First-principles data

Q: What does MGGAC give for the neutral palladium vacancy (V_Pd) in tetragonal MgHf₃Pd₄ (P4/mmm) (supercell of 32 atoms)?
A: The electronic density of states near the Fermi level (within about 0.4 eV) is 0.819 states/eV per atom.

Task: estimate the r2SCAN+SOC result for Nb substituting for Ta (next to 2 Ta and 6 W) in Ta3W13 (Amm2) (1 in 6).
Answer: electronic density of states near the Fermi level (within about 0.4 eV) 0.350 states/eV per atom

Task: estimate the HSE06 result for Nb substituting for Ti (site 2 of 3) in Ti5Cu3 (P4/mmm) (1 in 20).
Answer: electronic density of states near the Fermi level (within about 0.4 eV) 0.565 states/eV per atom

Q: What does WC give for Re substituting for Ru in B2 RuAl (Pm-3m) (1 in 16)?
A: The electronic density of states near the Fermi level (within about 0.4 eV) is 0.724 states/eV per atom.

Q: What does PBEsol give for trigonal Nb₂CuCS₂ (P3m1)?
A: The electronic density of states near the Fermi level (within about 0.4 eV) is 0.285 states/eV per atom.

Task: estimate the r2SCAN+D3(BJ)-ATM result for triclinic La₃Ag₃In (P-1).
Answer: electronic density of states near the Fermi level (within about 0.4 eV) 0.991 states/eV per atom

Task: estimate the SCAN+rVV10 result for silver substituting for copper (Ag_Cu) in monoclinic Ca₄Cu (Cc) (1/6 substitution).
Answer: electronic density of states near the Fermi level (within about 0.4 eV) 0.889 states/eV per atom

Q: What does r2SCAN give for tetragonal Ba₃Pd₄Au₄ (I-42m) (remark: doubtful: the average over energy may be far from the value at the Fermi level itself, and can even change the other way)?
A: The electronic density of states near the Fermi level (within about 0.4 eV) is 0.228 states/eV per atom.

Task: estimate the BLYP result for HfAuIn (Cmcm).
Answer: electronic density of states near the Fermi level (within about 0.4 eV) 0.397 states/eV per atom

Q: What does WC give for a neutral calcium interstitial (Caᵢ) in cubic Ca₃LaAu₄ (Im-3m) (supercell of 32 atoms)?
A: The electronic density of states near the Fermi level (within about 0.4 eV) is 0.664 states/eV per atom.

Task: estimate the LDA result for Pb substituting for Cr (next to 2 Br and 4 Te) in a sheet of Cr2Te2BrI (1 in 12).
Answer: electronic density of states near the Fermi level (within about 0.4 eV) 0.372 states/eV per atom, spin polarisation near the Fermi level 67.02 %, total spin magnetic moment of the cell 32.6 μ_B and highest spin magnetic moment among all atomic sites 3.407 μ_B

Task: estimate the HSE06 result for the neutral silver vacancy (V_Ag) (site 4 of 4) in tetragonal AgAl (I4mm) (supercell of 24 atoms).
Answer: electronic density of states near the Fermi level (within about 0.4 eV) 0.324 states/eV per atom

Q: What does HSE06 give for neutral antisite cobalt on the aluminum sublattice (Co_Al) (site 1 of 3) in orthorhombic TiCo₆Al₅ (Cmmm) (supercell of 36 atoms)?
A: The electronic density of states near the Fermi level (within about 0.4 eV) is 0.304 states/eV per atom, the spin polarisation near the Fermi level is -2.23 %, the total spin magnetic moment of the cell is 13.78 μ_B and the highest spin magnetic moment among all atomic sites is 2.291 μ_B.

Q: What does PBEsol give for the neutral molybdenum vacancy (V_Mo) (site 1 of 2) in trigonal HfNbMo₂N₄ (P3m1) (supercell of 32 atoms)?
A: The electronic density of states near the Fermi level (within about 0.4 eV) is 0.417 states/eV per atom.

Q: What does r2SCAN give for tetragonal LaUAs₂ (P4/mmm)?
A: The electronic density of states near the Fermi level (within about 0.4 eV) is 0.825 states/eV per atom and the spin polarisation near the Fermi level is 78.25 %.

Q: What does LDA give for Pt2CoPdNi4Si4 (I4mm)?
A: The electronic density of states near the Fermi level (within about 0.4 eV) is 0.365 states/eV per atom and the mixing energy relative to PtPdNi₂Si₂ and PtCoNi₂Si₂ in the P4mm structure is -1.785 meV per atom.